In2TeS in #31, +2.4% uniaxial strain along [001] / DFT (PBEsol) / lowest Γ-point phonon frequency excluding acoustic modes (imaginary reported as negative): 32.53 1/cm / Tr(κL)/3 at room temperature: 1.526 W/mK / lattice thermal conductivity (κxx + κyy + κzz)/3 at room temperature with one isotope per element: 1.531 W/mK
Pb2ScNbO6 in #148 / HSE06 hybrid DFT / lowest Γ-point phonon frequency excluding acoustic modes (imaginary reported as negative): -83.36 1/cm
MoRhAg in #44 / HSE06 hybrid DFT / lowest Γ-point phonon frequency excluding acoustic modes (imaginary reported as negative): 139.5 1/cm
CdHg2ZnS4 in #8 / PET-OMat-S (machine-learned potential) / lowest Γ-point phonon frequency excluding acoustic modes (imaginary reported as negative): 24.57 1/cm
Ba2AgAs in #166 / HSE06 hybrid DFT / lowest Γ-point phonon frequency excluding acoustic modes (imaginary reported as negative): 49.39 1/cm
PtTe in #166 / optB88-vdW / lowest Γ-point phonon frequency excluding acoustic modes (imaginary reported as negative): 85.01 1/cm
Cd2BiSbO6 in #148 / DFT (PBEsol) / lowest Γ-point phonon frequency excluding acoustic modes (imaginary reported as negative): 67.38 1/cm / average high-frequency dielectric constant: 5.581 / polarization-averaged long-wavelength refractive index: 2.362 / birefringence Δn (ne − no): 0.053
ZrGa2Al in #119 / DFT (PBEsol) / lowest Γ-point phonon frequency excluding acoustic modes (imaginary reported as negative): 68.61 1/cm / ab-plane electron-phonon resistivity at room temperature: 12.03 μΩ-cm / e-ph resistivity at room temperature (I ∥ c): 13.39 μΩ-cm / λ: 0.256 / electron MFP at room temperature: 13.07 nm
WPt2 in #71 / PET-OMat-S (machine-learned potential) / lowest Γ-point phonon frequency excluding acoustic modes (imaginary reported as negative): 99.37 1/cm
ZnCu2Cl4 in #121, at 16 GPa / r2SCAN meta-GGA / lowest Γ-point phonon frequency excluding acoustic modes (imaginary reported as negative): 26.34 1/cm / average high-frequency dielectric constant: 4.348 / polarization-averaged long-wavelength refractive index: 2.085 / birefringence Δn (ne − no): 0.006
ZrSeTe in #12, -1.6% uniaxial strain along [100] / r²SCAN+rVV10 / lowest Γ-point phonon frequency excluding acoustic modes (imaginary reported as negative): 65.21 1/cm
Ti2MoAlN2 in #44 / HSE06 hybrid DFT / lowest Γ-point phonon frequency excluding acoustic modes (imaginary reported as negative): 147.4 1/cm
MnFeZn4 in #123, +0.8% uniaxial strain along [100] / DFT (PBEsol) / lowest Γ-point phonon frequency excluding acoustic modes (imaginary reported as negative): 75.27 1/cm
Sc4InAl in P-6m2 / HSE06 hybrid DFT / lowest Γ-point phonon frequency excluding acoustic modes (imaginary reported as negative): 82.44 1/cm
Ti2MoRu in P4/mmm / r2SCAN meta-GGA / lowest Γ-point phonon frequency excluding acoustic modes (imaginary reported as negative): 147.5 1/cm
InSb in #63 / r2SCAN meta-GGA / lowest Γ-point phonon frequency excluding acoustic modes (imaginary reported as negative): 16.97 1/cm